Simulation summary

crystal & symmetry & case & theory & remark & result \\
\hline
Si(100)-(2×1), with one H on each dimer atom & - & band of the symmetric Si-O stretch of O bonded to C and Si (the higher in wavenumber of 2 such; one mode per cell) at the reacting site after the step Si-H* + SiPh(OMe)3 → Si-SiPh(OMe)2* + MeOH, 1.2 nm² cell & rev-vdW-DF2 & the product may have lower forms & harmonic vibrational wavenumber ν̃ 723 cm^-1 \\
clean (111) surface of iridium & - & band of the symmetric C-H stretch of CH3 bonded to Ga (2 modes per cell) at the reacting site after the step GaMe3 → GaMe2* + Me*, 1.0 nm² cell & rev-vdW-DF2 & such values missed their lab check in r2SCAN+rVV10; the product may have lower forms & mean harmonic wavenumber weighted by IR intensity 2927 cm^-1 \\
bare Mo(110) & - & band of the bend of CH bonded to two C and Ru (the 5th highest in wavenumber of 6 such; 2 modes per cell) at the reacting site after the step RuCp2 → Ru(C5H5)* + C5H5*, 1.1 nm² cell & DFT (PBEsol) & such values missed their lab check in r2SCAN+rVV10; the product may have lower forms & mean harmonic wavenumber weighted by IR intensity 855 cm^-1 \\
amorphous Al2O3 with 7.2 OH per nm² & - & gain peak (mostly the O-H stretch of hydrogen-bonded OH bonded to two Al) in the infrared difference spectrum (after less before, reacting groups only, field normal to the surface, 20 cm-1 line width) of the step O-H* + HfCl4 → O-HfCl3* + HCl, 1.1 nm² cell & r2SCAN+rVV10 & such values missed their lab check in r2SCAN+rVV10; one small patch, and a learned potential made the glass; other bonds also changed, which the equation doesn't show; the product may have lower forms & harmonic vibrational wavenumber ν̃ 3485 cm^-1 \\
α-cristobalite SiO2(101) slab bearing 4.9 single silanols (≡Si-OH) per square nanometer of surface & - & band of the Si-O stretch of O bonded to Si and Sn (mixed with the Sn-O stretch of O bonded to Si and Sn; one mode per cell) at the reacting site before the step Sn-O-H* + HfCl4 → Sn-O-HfCl3* + HCl (earlier: SnCl4 binds at O-H and loses Cl as HCl, then H2O replaces the grafted group's Cl with OH, releasing HCl (three times)), 1.6 nm² cell & rev-vdW-DF2 & such values missed their lab check in r2SCAN+rVV10 & harmonic vibrational wavenumber ν̃ 1012 cm^-1 \\
zincblende GeSi & - & substitutional P impurity at the Ge site complexed with a substitutional P impurity at the Si site, an ordered alloy, charge +1, C3v symmetry, local vibrational mode: the only one, 2-fold degenerate & r2SCAN meta-GGA & - & ω_harm 437 cm^-1; harmonic wavenumber for a supercell of 64 lattice sites with single-k-point sampling 440 cm^-1 \\
bare Rh(111) & - & band of the in-plane vibration of H bonded to three Rh (the higher in wavenumber of 2 such; one mode per cell) at the reacting site after the step N2H4 → NHNH2* + H* (N2H4 dissociates at a bond to H), 1.0 nm² cell & DFT (PBEsol) & such values missed their lab check in r2SCAN+rVV10; the product may have lower forms & harmonic vibrational wavenumber ν̃ 822 cm^-1 \\
GaAs(110) with OH and H coadsorbed one per site on all first-layer Ga and As atoms respectively & - & band of the Mo-O stretch of O bonded to Ga and Mo (mixed with the Ga-O stretch of O bonded to Ga and Mo; one mode per cell) at the reacting site after the step O-H* + MoO2Cl2 → O-MoO2Cl* + HCl, 1.4 nm² cell & DFT (PBEsol) & the product may have lower forms & harmonic vibrational wavenumber ν̃ 858 cm^-1 \\
amorphous HfO2 with 6.7 OH per nm² & - & band of the Hf-O stretch of OH bonded to Hf and Mo (mixed with the skeletal bend at Mo bonded to Cl and four O; Hf-O stretch of O bonded to Hf and Mo; one mode per cell) at the reacting site after the step O-H* + MoO2Cl2 → O-MoO2Cl* + HCl, 1.2 nm² cell & rev-vdW-DF2 & such values missed their lab check in r2SCAN+rVV10; one small patch, and a learned potential made the glass; the product may have lower forms; less sure, as it couples to atoms that were held & harmonic vibrational wavenumber ν̃ 375 cm^-1 \\
bixbyite yttrium oxide & - & substitutional Ge impurity at the Y site complexed with interstitial H, charge 0, C1 symmetry, local vibrational mode: the highest of 3, mainly a stretch of O-H & HSE06 at r2SCAN's lattice & rough, as the stretch pulls hard on its neighbours & ω_harm 3139 cm^-1 \\
HZO (HfZrO4) & #7 & substitutional C impurity at the O site complexed with a substitutional W impurity at the Hf site, polar orthorhombic phase, Hf and Zr in alternate (001) planes, charge -2, at a 4-fold site of O, C1 symmetry, local vibrational mode: the only one, mainly a stretch of W-C & RPBE at r2SCAN's lattice & its lab check passed, but had no case like this & ω_harm 916 cm^-1 \\
clean a-InGaZnO4 & - & band of the antisymmetric C-H stretch of CH3 bonded to Ga (2 modes per cell) at the reacting site after the step AlMe2* → AlMe* + Me* (earlier: AlMe3 monomer dissociates at its bond to Me), 1.2 nm² cell & r2SCAN+rVV10 & such values missed their lab check in r2SCAN+rVV10; one small patch, and a learned potential made the glass; the product may have lower forms & mean harmonic wavenumber weighted by IR intensity 3123 cm^-1; anharmonic wavenumber ν̃_anh (Morse approximation) 2995 cm^-1; harmonic frequency with H replaced by D 2311 cm^-1 \\
3C-silicon carbide & #216 & substitutional Al impurity at the Si site complexed with interstitial H, 3C polytype, charge 0, Cs symmetry, local vibrational mode: the 3rd highest of 3, a bend or wag of H across its bond to C, in a phonon gap & PBEsol at r2SCAN's lattice & its lab check passed, but had no case like this & ω_harm 665 cm^-1 \\
β-Ga2O3 & C2/m & Li on Ga's site next to N on O's site, charge +2, at a 3-fold site of O and a 4-fold site of Ga, C1 symmetry, local vibrational mode: the 3rd highest of 3 & r2SCAN meta-GGA & its lab check passed, but had no case like this; may lie within the host's longitudinal optical band & ω_harm 826 cm^-1; harmonic wavenumber for a supercell of 80 lattice sites with single-k-point sampling 835 cm^-1; harmonic wavenumber ν̃ of the ⁶Li-labeled defect (⁶Li replacing ⁷Li) 838 cm^-1 \\
β-Si3N4(0001) covered with NH2 (6.0 nm⁻²) and NH (6.0 nm⁻²) & - & gain peak (mostly the rock of CH3 bonded to O) in the infrared difference spectrum (after less before, reacting groups only, field normal to the surface, 20 cm-1 line width) of the step N-H* + SiPh(OMe)3 → N-SiPh(OMe)2* + MeOH, 1.5 nm² cell & r2SCAN+rVV10 & such values missed their lab check in r2SCAN+rVV10; the product may have lower forms & harmonic vibrational wavenumber ν̃ 1200 cm^-1 \\
alpha-SnO & P4/nmm & K on Sn's site next to interstitial H, charge 0, C1 but nearly Cs symmetry, local vibrational mode: the 3rd highest of 3, a bend or wag of H across its bond to O & HSE06 at r2SCAN's lattice & the structure may be metastable in r2SCAN & ω_harm 797 cm^-1 \\